First-principles data

Li3Tl2I5 [C2/m] by r²SCAN+rVV10 -> conduction-band effective mass along the [101̄] axis 0.42 mₑ, me* along b 0.68 mₑ, electron mass 22° off the [101] direction 0.74 mₑ
Sr₂UP₃ [C2/m] by r²SCAN+rVV10 -> modulus of the U atomic spin moment with SO coupling 1.36 Bohr magnetons
Ti₆ZnAs₂ [P6̄2m] by r2SCAN meta-GGA -> mean net atomic charge of Ti from Bader analysis 0.99 e, mean net atomic charge of Zn from Bader analysis -2.01 e, mean net atomic charge of As from Bader analysis -1.96 e
Sc₂RuPdGa₄ [Amm2] by r2SCAN meta-GGA -> Sc-3d N(EF) per eV per Sc atom 0.91, Ru-4d N(EF) per eV per Ru atom 1.13, Pd-4d N(EF) per eV per Pd atom 0.19, Ga-4s N(EF) per eV per Ga atom 0.037, Ga-4p N(EF) per eV per Ga atom 0.38